Calculated properties

DFT-HSE06 run on BaMgO2 [No. 62], (010) face, 8.7 Å thick finished: EA = 1.2 eV
r2SCAN+SOC run on Ru2PtAl3 [No. 123], (101) face, 5.7 Å thick finished: calculated band gap = 0.0 eV